DFT results

According to DFT-PBEsol, a sheet of NbWS2TeSe has a ΔE_mix vs. isostructural 2D NbWS2Se2 and 2D NbWS2Te2 of -0.302 meV per atom.